DFT results

formula & system & functional & remark & result \\
\hline
gas-phase dissociative electron attachment e⁻ + SiH2=NH → SiH2 + NH⁻ & parent molecule: silanimine & ωB97M-V//ωB97X-D3(BJ) & not checked against measurements & thermochemical onset at 0 K 4.26 eV \\
F-43m InP host with sulfur incorporated at 3.7% of the phosphorus lattice positions (7.3×10²⁰ cm⁻³) & periodic dopant array, charge state q = 0, cell fixed to the undoped r2SCAN+rVV10 lattice, no SOC & r2SCAN & not checked against measurements & ΔE_VBM (doped minus undoped, host cores aligned) -0.066 eV; retained spectral weight at the valence band maximum (VBM) 97 %; sulfur character of the valence band edge 1.1 %; dopant-induced CB edge shift (host-core reference) -0.146 eV; unfolded spectral weight of the conduction band minimum 92 %; sulfur character of the conduction band edge 3.0 % \\
bare TiN(100) & reaction imidazole → C3H3N2* + H* (by C-H scission, on the surface's metal atoms), 1.16 nm² cell & r²SCAN+rVV10 & not checked against measurements; its electronic state is in doubt & E(adsorbed products) − E(separated reactants) -0.96 eV \\
Ir(acac)3* → Ir(acac)2* + acac* on O-precovered Ir(111) (5.0 O/nm²) & 1.61 nm² cell, acac: acetylacetonate & harmonic transition-state theory on RPBE//rev-vdW-DF2 & DFT didn't follow the whole path; may be too fast, as any rise to the separated fragments isn't counted; the reactant is unbound in this method, so this means little & log10 k_f(200 °C) in s⁻¹ 4.2; log10 k_f(300 °C) in s⁻¹ 6.0; log10 k_f(400 °C) in s⁻¹ 7.2 \\